First-principles data

hydrogen interstitial defect in a-Sn-Zn-O, Sn/Zn = 1/2, averaged over O sites with O–Zn coordination number 3 by DFT (r2SCAN) (remark: a learned potential made the glass; not checked against measurements) => ΔE_site relative to the average oxygen site (charge +1) -0.55 eV
interstitial H in a non-crystalline In-Sn-Zn mixed oxide (In:Sn:Zn = 4:1:1 by moles of metal), mean for O sites with a first coordination shell of 1 In, 1 Sn and 1 Zn by DFT (r2SCAN) (remark: a learned potential made the glass; not checked against measurements) => ΔE_site relative to the average oxygen site (charge +1) -0.11 eV
interstitial H in amorphous In-W-Zn oxide (In:W:Zn = 3:1:2), mean over O sites bonded to 1 In + 1 Zn by DFT (r2SCAN) (remark: a learned potential made the glass; not checked against measurements) => ΔE_site relative to the average oxygen site (charge +1) 0.03 eV